Simulation summary

formula  symmetry  system  functional  remark  energy of substitution [eV]
trigonal NbMo3Se4Te4  P3m1  Mo-site Cr (Cr_{Mo}) (next to 6 Se), sublattice concentration 1/9  MACE-MPA-0 (machine-learned potential)  doubtful: it includes the strain energy of another functional's geometry  0.9